DFT results

* SbSc5Se4 (space group #71): the RPA on the bulk modulus (on r2SCAN's orbitals) B_RPA 82.4 GPa
* Hf8C3N4 (space group C2/m): the RPA on the bulk modulus (on r2SCAN's orbitals) B_RPA 249 GPa
* In3N2Sc7 (space group #139): the RPA on the bulk modulus (on r2SCAN's orbitals) B_RPA 101 GPa
* inverse perovskite AlNSc3: the RPA on the bulk modulus (on r2SCAN's orbitals) B_RPA 115 GPa
* Mg2O4Zr (space group #95): the RPA on the bulk modulus (on r2SCAN's orbitals) B_RPA 146 GPa
* AlLiO4Ti (space group #95): the RPA on the bulk modulus (on r2SCAN's orbitals) B_RPA 151 GPa
* BCuS2 (space group #122): the RPA on the bulk modulus (on r2SCAN's orbitals) B_RPA 120.7 GPa
* S2SeZn3 (space group #9): the RPA on the bulk modulus (on r2SCAN's orbitals) B_RPA 74.3 GPa